1. wurtzite zinc oxide (space group P63mc), Li–Cu complex (Li_Zn–Cu_Zn), charge -1, spin 1/2, about Cs symmetry, nucleus: Cu with 4 O at 1.86 to 2.02 Å, part of the defect and with the most spin: HSE06 (remark: transition-metal guests' couplings missed their lab check; the orbital term is left out, and may be large) anisotropic part (A∥ − A_iso)/2 of the ⁶³Cu hyperfine interaction 298 MHz